DFT results

* TaNbInC [P-3m1]: MS-PBEl cell volume per atom 15.6 Å³ per atom
* Cs₂KRbSe₂ [P-4m2]: r²SCAN cell volume per atom 45.9 Å³ per atom
* AuC₂N₃ [Cmcm]: DFT-LDA (remark: doubtful: it relaxed to a cell whose proportions differ from the given one's by over 8%) cell volume per atom 12.7 Å³ per atom
* NdGeBi [Cmcm]: PBEsol+U+D3(BJ) cell volume per atom 25.0 Å³ per atom
* K₂Rb₂SeTe [R3m]: r²SCAN+D3(BJ) cell volume per atom 43.7 Å³ per atom
* cubic TiAl₃: LAK cell volume per atom 15.6 Å³ per atom
* MnNi₅Sn₂N₂ [I4/mmm]: HSE cell volume per atom 11.9 Å³ per atom
* LiCuInGaTe₄ [I-4]: HSE cell volume per atom 30.1 Å³ per atom
* Ti2CuPd5 [I4/mmm]: CHGNet 0.3.0 (machine-learned potential) cell volume per atom 14.9 Å³ per atom
* Ca₃GaO [Pm-3m], biaxial ε_∥ = -1.6%, (001) plane: MACE-MPA-0 (machine-learned potential) cell volume per atom 21.9 Å³ per atom
* Y₂ZrScP₂ [Immm], biaxial ε_∥ = +1.6%, (001) plane: PET-OMAD-S (machine-learned potential) cell volume per atom 20.5 Å³ per atom
* Sn₄SeTe₃ [P4/mmm]: PET-OMAD-S (machine-learned potential) cell volume per atom 29.9 Å³ per atom
* BeZnGe2As4 [I-4]: SevenNet-l3i5 (machine-learned potential) cell volume per atom 21.9 Å³ per atom
* V₂S₃ [R-3c]: DFT-LDA cell volume per atom 14.6 Å³ per atom
* RbRhS₂ [R3m]: r²SCAN cell volume per atom 21.2 Å³ per atom
* Pt₂MgGa [P4/mmm]: AM05 cell volume per atom 15.1 Å³ per atom